r²SCAN predicts that K5CoPoO2 (P4/mmm) has a maximum site-projected spin moment of 1.754 μ_B.
r²SCAN gives a (11-20) slab of indium gallium phosphide (InGaP2) (P3m1) (slab thickness = 4.0 Å) a specific surface energy of 0.6 J/m².
PET-OMat-S (machine-learned potential) gives Fe3Pt2Ni (P4/mmm) a heat of formation of -0.2 eV/atom.
AM05 predicts that Sn substituting for Re in ReSTe (F-43m) (1 in 16) (remark: doubtful: the moment doesn't fit the electron count, so bands are partly filled on this k-mesh) has a net spin magnetisation per cell of 1.702 μ_B and a maximum site-projected spin moment of 0.395 μ_B.
GGA-PBEsol gives P substituting for S in LiAuS2 (C2/m) (8.33% P) a cell length b of 3.589 Å, a lattice parameter c of 6.341 Å, a mean dopant–neighbour distance over the 5 closest atoms of 2.653 Å and a ΔV/V (per-atom volumes) of 0.001 %.
PET-OMAD-S (machine-learned potential) gives SnGe4C (Cm) an elastic Debye temperature θD of 320.1 K.
HISS gives a slab cut parallel to the (100) plane of lanthanum tantalum germanide (LaTaGe) (≈8-Å-thick layer with the outermost La substituted by Ce, indices in the ordered crystal's lattice basis) (remark: doubtful: this k-mesh is coarse for a metal) a work function of 3.5 eV.
HSE predicts that zinc incorporated on the gallium sublattice in intermetallic LaRhGa (P4/nmm) (1 out of 8) has a ΔE_sub of 0.9 eV.